First-principles data

Crystal & Symmetry & System & Functional & (0/+) level relative to the valence band maximum [eV] & (0/+) level's depth below the conduction band minimum [eV] & (-/0) level relative to the valence band maximum [eV] & (-/0) level's depth below the conduction band minimum [eV] \\
\hline
CdPdF6 & R-3, No. 148 & F self-interstitial (F_i) & r2SCAN with HSE06 band edges & 0.58 & 3.50 & 2.44 & 1.64 \\